ThCN (No. 12), Ba at the Th position, 1 in 8
functional: hybrid DFT (HSE06)
calculated energy separation between the highest filled and lowest empty states: 0.000 eV